First-principles data

1. HfCuSi<sub>2</sub> [No. 129], r2SCAN lattice parameters and atomic positions: GGA-PBEsol (ρ₀λ)_a, constant mean free path 13.1 ×10⁻¹⁶ Ω m², c-axis ρ₀λ figure of merit in the constant-mean-free-path approximation 20.6 ×10⁻¹⁶ Ω m², ρ×λ figure of merit (constant mean free path, from the isotropic average of the conductivity tensor) 14.9 ×10⁻¹⁶ Ω m²
2. CaPdCd [No. 62], at the r2SCAN equilibrium geometry, lattice constants ordered b < a < c: r²SCAN (ρ₀λ)_a, constant mean free path 17.2 ×10⁻¹⁶ Ω m², ρ₀λ product along b (constant mean free path approximation) 14.4 ×10⁻¹⁶ Ω m², c-axis ρ₀λ figure of merit in the constant-mean-free-path approximation 15.3 ×10⁻¹⁶ Ω m², ρ×λ figure of merit (constant mean free path, from the isotropic average of the conductivity tensor) 15.6 ×10⁻¹⁶ Ω m²
3. Rb2LaNb2O7 [Cmcm], r2SCAN structure, axes c < b < a: r²SCAN (ρ₀λ)_a, constant mean free path 248000 ×10⁻¹⁶ Ω m², ρ₀λ product along b (constant mean free path approximation) 33.7 ×10⁻¹⁶ Ω m², c-axis ρ₀λ figure of merit in the constant-mean-free-path approximation 32.1 ×10⁻¹⁶ Ω m², ρ×λ figure of merit (constant mean free path, from the isotropic average of the conductivity tensor) 49.3 ×10⁻¹⁶ Ω m²
4. CaPd2As2 [I4/mmm], r2SCAN structure: r²SCAN (ρ₀λ)_a, constant mean free path 17.6 ×10⁻¹⁶ Ω m², c-axis ρ₀λ figure of merit in the constant-mean-free-path approximation 10.4 ×10⁻¹⁶ Ω m², ρ×λ figure of merit (constant mean free path, from the isotropic average of the conductivity tensor) 14.3 ×10⁻¹⁶ Ω m²
5. RhZn<sub>13</sub> [No. 12], r2SCAN-relaxed structure, c < b < a: r2SCAN + SOC ρ×λ figure of merit (constant mean free path, from the isotropic average of the conductivity tensor) 15.6 ×10⁻¹⁶ Ω m²
6. Pt<sub>2</sub>CuAl [No. 123], r2SCAN lattice parameters and atomic positions: HSE (ρ₀λ)_a, constant mean free path 22.9 ×10⁻¹⁶ Ω m², c-axis ρ₀λ figure of merit in the constant-mean-free-path approximation 13.6 ×10⁻¹⁶ Ω m², ρ×λ figure of merit (constant mean free path, from the isotropic average of the conductivity tensor) 18.7 ×10⁻¹⁶ Ω m²
7. PdCd [P4/mmm], r2SCAN structure: HSE (ρ₀λ)_a, constant mean free path 14.7 ×10⁻¹⁶ Ω m², c-axis ρ₀λ figure of merit in the constant-mean-free-path approximation 8.56 ×10⁻¹⁶ Ω m², ρ×λ figure of merit (constant mean free path, from the isotropic average of the conductivity tensor) 11.9 ×10⁻¹⁶ Ω m²
8. Y<sub>5</sub>Ir<sub>2</sub> [No. 15], structure optimized with r2SCAN, axes chosen so that a > c > b: r2SCAN + SOC ρ×λ figure of merit (constant mean free path, from the isotropic average of the conductivity tensor) 47.3 ×10⁻¹⁶ Ω m²
9. fcc metallic lead, r2SCAN lattice parameters and atomic positions: GGA-PBEsol ρλ at constant λ 8.22 ×10⁻¹⁶ Ω m²
10. YZnSn<sub>2</sub> [No. 129], r2SCAN lattice parameters and atomic positions: HSE (ρ₀λ)_a, constant mean free path 13.0 ×10⁻¹⁶ Ω m², c-axis ρ₀λ figure of merit in the constant-mean-free-path approximation 24.0 ×10⁻¹⁶ Ω m², ρ×λ figure of merit (constant mean free path, from the isotropic average of the conductivity tensor) 15.4 ×10⁻¹⁶ Ω m²
11. CsCl-type LuPd [Pm-3m], r2SCAN structure: LAK ρλ at constant λ 8.40 ×10⁻¹⁶ Ω m²
12. LaRh<sub>3</sub>Ga<sub>2</sub> [No. 191], r2SCAN lattice parameters and atomic positions: LAK (ρ₀λ)_a, constant mean free path 24.2 ×10⁻¹⁶ Ω m², c-axis ρ₀λ figure of merit in the constant-mean-free-path approximation 5.34 ×10⁻¹⁶ Ω m², ρ×λ figure of merit (constant mean free path, from the isotropic average of the conductivity tensor) 11.1 ×10⁻¹⁶ Ω m²
13. SrNi2Ge [P63/mmc], r2SCAN structure: r2SCAN + SOC (ρ₀λ)_a, constant mean free path 7.58 ×10⁻¹⁶ Ω m², c-axis ρ₀λ figure of merit in the constant-mean-free-path approximation 94.0 ×10⁻¹⁶ Ω m², ρ×λ figure of merit (constant mean free path, from the isotropic average of the conductivity tensor) 10.9 ×10⁻¹⁶ Ω m²
14. PbTaS<sub>2</sub> [No. 194], r2SCAN lattice parameters and atomic positions: HSE (ρ₀λ)_a, constant mean free path 16.5 ×10⁻¹⁶ Ω m², c-axis ρ₀λ figure of merit in the constant-mean-free-path approximation 47.9 ×10⁻¹⁶ Ω m², ρ×λ figure of merit (constant mean free path, from the isotropic average of the conductivity tensor) 21.1 ×10⁻¹⁶ Ω m²
15. LaIrIn<sub>5</sub> [No. 123], r2SCAN lattice parameters and atomic positions: r2SCAN + SOC (ρ₀λ)_a, constant mean free path 16.6 ×10⁻¹⁶ Ω m², c-axis ρ₀λ figure of merit in the constant-mean-free-path approximation 26.5 ×10⁻¹⁶ Ω m², ρ×λ figure of merit (constant mean free path, from the isotropic average of the conductivity tensor) 19.0 ×10⁻¹⁶ Ω m²
16. KCu2Se2 [I4/mmm], r2SCAN structure: HSE (ρ₀λ)_a, constant mean free path 17.5 ×10⁻¹⁶ Ω m², c-axis ρ₀λ figure of merit in the constant-mean-free-path approximation 155 ×10⁻¹⁶ Ω m², ρ×λ figure of merit (constant mean free path, from the isotropic average of the conductivity tensor) 24.8 ×10⁻¹⁶ Ω m²